* amorphous In-Ga-Zn oxide (In:Ga:Zn = 1:1:2), O atom (bonded to 1 In and 3 Zn; to 2 In and 2 Zn without the defect; 2.94 Å from the defect) at interstitial H (charge +1; as a hydroxyl; nearest metals Zn at 2.4 Å, Zn at 2.4 Å, Zn at 2.5 Å, In at 2.7 Å and Zn at 2.8 Å): HSE06 on r2SCAN geometries (remark: such values missed their lab check; a learned potential made the glass; includes a lasting rearrangement of the glass) nuclear quadrupole coupling constant C_Q of ¹⁷O 3.98 MHz
* Ga-Zn-O in the amorphous phase (Ga:Zn at. ratio 5:1), O atom (bonded to 4 Ga; 2.84 Å from the defect) at an O vacancy (charge +2; the missing O was bonded to 3 Ga; nearest metals Ga at 1.7 Å, Ga at 2.4 Å, Ga at 2.7 Å, Ga at 2.9 Å and Ga at 3.2 Å): HSE06 on r2SCAN geometries (remark: such values missed their lab check; a learned potential made the glass) nuclear quadrupole coupling constant C_Q of ¹⁷O 2.57 MHz
* amorphous mixed oxide of indium, gallium and zinc in the atomic proportions 1:3:2, O atom (bonded to 1 In, 1 Ga and 2 Zn; 2.79 Å from the defect) at an O vacancy holding one H (charge -1; as H on metal; the missing O was bonded to 2 Ga and 1 Zn; nearest metals Ga at 1.6 Å, Zn at 1.7 Å, Ga at 1.9 Å, Ga at 2.9 Å and Zn at 3.4 Å): r²SCAN (remark: such values missed their lab check; a learned potential made the glass; it may ionize in a larger cell; metals trap two of the electrons, and in HSE06 such forms are almost never as stable as charge +1; the sign means little, as η is near 1) nuclear quadrupole coupling constant C_Q of ¹⁷O 2.04 MHz, electric-field-gradient (EFG) asymmetry η 0.90
* amorphous Ga2O3, O atom (bonded to 3 Ga; 2.64 Å from the defect) at an O vacancy holding one H (charge +1; as H on metal; the missing O was bonded to 3 Ga; nearest metals Ga at 1.9 Å, Ga at 2.0 Å, Ga at 2.4 Å, Ga at 2.8 Å and Ga at 3.6 Å): r²SCAN (remark: such values missed their lab check; a learned potential made the glass) nuclear quadrupole coupling constant C_Q of ¹⁷O 5.88 MHz, electric-field-gradient (EFG) asymmetry η 0.34